Computed values

| compound | symmetry | functional | result |
|---|---|---|---|
| SnHf3O8 | P1 | HSE06 | calculated minimum direct band gap 5.37 eV; calculated fundamental gap including spin–orbit effects 5.34 eV |
| tetragonal YSF | - | r2SCAN+rVV10 | calculated minimum direct band gap 1.72 eV |